Calculations on orthorhombic Gd7LuO12 (gadolinium lutetium oxide) (space group I212121) with r²SCAN and HSE06 yield an elastic constant (C44) of 67.7 GPa, an elastic constant (C55) of 68.3 GPa and an elastic constant (C66) of 69.1 GPa.